Computed values

Calculations on tetragonal HgPbS2 (I4/mcm) with PET-OMat-S (machine-learned potential) yield an average volume per atom of 24 Å³ per atom.
With PET-MAD-S 1.6 (machine-learned potential), we obtain for hexagonal CrSi2 (P6_422) (+2.4% [0001] uniaxial strain, lateral dimensions fixed) a strain energy of 7.405 meV atom⁻¹ and a stress along the uniaxial loading direction (positive for tension) of 8.256 GPa.
With optB86b-vdW, we obtain for Al2Ni (Fm-3m) a calculated bandgap energy of 0.0 eV.
With PBE, we obtain for hexagonal CoSiTi (P-62m) (-1.5% (0001) biaxial strain) an average DOS within approximately ±0.2 eV of the Fermi level of 0.648 states/eV per atom.
Calculations on orthorhombic ordered Ta0.5Nb0.5P (Imm2) with PET-MAD-S 1.6+D3(BJ) (machine-learned potential) (remark: without LO-TO splitting) yield an ω_max(Γ) of 373 1/cm.
Calculations on monoclinic ClISeSn (Cm) with PBE+D3(BJ) yield an average volume per atom of 32 Å³ per atom.
With MACE-MPA-0 (machine-learned potential), we obtain for tetragonal MoSi6Ta2 (I4/mmm) (remark: without LO-TO splitting) an ω_max(Γ) of 378 1/cm.
With r²SCAN, we obtain for hexagonal SeZr3 (P6_322) an average DOS within approximately ±0.2 eV of the Fermi level of 0.641 states/eV per atom.